LC-ωPBE-D3(BJ)/SMD//B3LYP-D4 with no outer waters and a literature proton hydration energy run on H⁺ release by C6H19N4⁺ in water to form its conjugate base C6H18N4, ligand, in any protonation state: triethylenetetramine (remark: the same calculation in ωB97M-V/SMD missed its lab check; the method's mean absolute error on like measurements is 3.8 log units) finished: pKa (25 °C) = 13.0
PBEsol + harmonic transition-state theory on rescaled r²SCAN geometries and vibrations run on Mo [#229], S diffusing interstitially, exposed to S2 at 1 bar, extrapolated from infinite dilution, ignoring compound formation (remark: not checked against measurements; the barrier differs much at the rougher settings that chose the path) finished: base-10 logarithm of the permeability in atoms per meter per second at 100 °C = -26.5, base-10 logarithm of the permeability in atoms per meter per second at 400 °C = -7.3, base-10 logarithm of the permeability in atoms per meter per second at 800 °C = 1.6
r²SCAN+rVV10 run on (10-10)-oriented β-Si3N4 whose initially bare surface has lost 2 N and gained 3 O at each of 3.0 sites per nm², 1.32 nm² surface cell (remark: a rebuilt layer, which a real surface needn't reach; this coverage is unstable against its neighbours, or a lower structure was missed) finished: ⟨q_Bader⟩ before modification, surface Si sites taking up 1 added O = 3.17 e, mean Bader charge of surface Si bonded to 1 added O, after modification = 3.22 e, mean Si–N back-bond length before modification, for back bonds that stay intact, surface Si bonded to 1 of the added O = 1.755 angstrom, final mean length of surviving Si–N back bonds at surface Si coordinated by 1 added O = 1.750 angstrom
GGA-PBEsol run on H-terminated Si(110) (apart from the reaction site), band of the Ge-Si stretch of SiH bonded to two Cl and Ge (mixed with the skeletal bend at SiH bonded to two Cl and Ge; one mode per cell) at the reacting site after the step SiH2Cl2(g) → SiHCl2* + H* (at two bonded surface atoms (bare Ge and bare Ge)), cell area 1.3 nm² (remark: not checked against measurements; the product may have lower forms) finished: infrared intensity I⊥ (per cell, field perpendicular to the surface plane) = 0.1 km/mol
DFT-LDA run on wurtzite AlN with Be on 4.17% of the cation sites and Hf on 4.17% of the cation sites, stress-free, one quasi-random Al44Be2Hf2N48 cell, uniform polarization reversal through the layered hexagonal structure (remark: not checked against measurements) finished: polarization switching barrier = 168.1 meV per formula unit, end-point energy difference of the switching path (final minus initial) at fixed dopant arrangement = -0.5 meV per formula unit, half the switched polarization along c = 133.4 μC/cm²
r²SCAN run on Gd-doped zinc-blende GaN (50% of cations replaced), fully relaxed, single Ga24Gd24N48 SQS (remark: not checked against measurements) finished: energy referenced to the wurtzite polymorph = 124.0 meV per formula unit
r²SCAN run on wurtzite AlN with In on 8.33% of the cation sites, (0001) film at -1% biaxial strain, one quasi-random Al44In4N48 cell, uniform polarization reversal through the layered hexagonal structure (remark: the same calculation in r2SCAN+rVV10 missed its lab check; real films switch at far lower fields) finished: forward intrinsic coercive field (maximum-slope estimate from the switching path) = 43.7 MV/cm, backward-switching intrinsic Ec, from the steepest gradient of the energy–polarization path = 43.8 MV/cm
r²SCAN+rVV10 run on amorphous hydrogenated silicon carbonitride (a-SiCN:H) containing 21 at.% hydrogen (Si46N32C26H28 model), reaction Si-C + NH3 → Si-NH2 + H-C of one molecule with one Si-C bond, at one 1.92 Å bond picked for a low transition state, with the attacked Si bonded to 1 H, 1 N and 2 C, and the leaving C to 1 H and 3 Si at angles of 97°, 112° and 133° to the bond (remark: not checked against measurements; the glass is a bond-switching model; this glass's gap and easiest reactions may be those of defects) finished: reactant complex energy with respect to the isolated molecule and the empty glass = -0.51 eV
DFT-LDA run on gallium- and scandium-doped Pca2_1 Hf0.5Zr0.5O2 with the two dopants on 3.12% and 3.12% of the cation sites respectively and 1.56% of the O sites vacant for charge compensation, zero pressure, single Hf15Zr15GaScO63 SQS realization, uniform (no nucleation or domain walls) switching via Pbcm with through-plane O displacement past the cations (remark: not checked against measurements) finished: polarization switching barrier = 133.1 meV per formula unit, end-point energy difference of the switching path (final minus initial) at fixed dopant arrangement = 0.0 meV per formula unit, half the switched polarization along c = 67.9 μC/cm²
rev-vdW-DF2//r²SCAN+rVV10 run on bare W(110) slab, full inhibitor layer of pinacolborane (bound by HBpin → BC6H12O2* + ½ H2), A = 1.48 nm², θ = 2.7 molecules nm⁻² (remark: r2SCAN+rVV10 missed its lab check on layers' densities and losses; this form may be reached only by further steps) finished: mean ΔE_rxn per molecule = -1.60 eV, ΔE for re-adding the most weakly bound molecule to the layer = -1.16 eV
PBE0-D3(BJ)/SMD//B3LYP-D4 with 12 explicit outer waters run on ligand exchange [As(OH)3] + Cl⁻ + H⁺ ⇌ [AsCl(OH)2] + H2O in water (remark: not checked against measurements, and ωB97M-V/SMD's mean absolute error on binding constants is 1.8 log units; a structure keeps a stray imaginary mode) finished: common logarithm of the reaction equilibrium constant at 25 °C = -3.2
r²SCAN+rVV10 run on H-terminated Ge(001)-(2×1) under +1.5% biaxial strain, reaction H* + H* → H2(g) (recombinative desorption) at neighbouring atoms of two dimers in one row (Ge-H and Ge-H), 2.64 nm² surface cell (remark: not checked against measurements) finished: reaction energy with products at infinite separation = 1.63 eV, reaction energy with products still adsorbed = 1.58 eV, desorption energy E_des (gaseous product) = 0.05 eV
r²SCAN on r²SCAN+rVV10 geometries run on amorphous hydrogenated silicon carbide (a-SiC:H) containing 42 at.% hydrogen (Si40C44H60 model), reaction Si-C + H2 → Si-H + H-C of one molecule with one Si-C bond, lowest of all such bonds tested (remark: the same calculation in r2SCAN+rVV10 missed its lab check on reaction energies; the glass is a bond-switching model) finished: overall reaction energy from the free gas molecule and guest-free glass to the product (negative if downhill) = -0.78 eV
rev-vdW-DF2 run on Cl abstraction from adsorbed SiCl2OC(CH3)(CHC(CH3)(O)), giving SiClOC(CH3)(CHC(CH3)(O))* + Cl*, on Ni/Si-terminated NiSi(111) (remark: this method missed its lab check; the surface itself rearranges) finished: barrier height from the adsorbed reactant to the transition state = 0.66 eV
r²SCAN run on Au, Pt-vacancy complex, in the energetically most favorable arrangement on its migration route (remark: a rival form or path lies close; the same calculation in PBEsol missed its lab check) finished: relaxation volume ΔV_rel = -10.6 Å3
r²SCAN on r²SCAN+rVV10 geometries run on hybrid organosilica glass (SiCOH) with CH2 substituted for one in four bridging oxygens (simulation cell Si32C16O48H32), reaction Si-O + H2O → Si-OH + H-O of one molecule with one Si-O bond, lowest of all such bonds tested (remark: the same calculation in r2SCAN+rVV10 missed its lab check on reaction energies; the glass is a bond-switching model) finished: overall reaction energy from the free gas molecule and guest-free glass to the product (negative if downhill) = -0.26 eV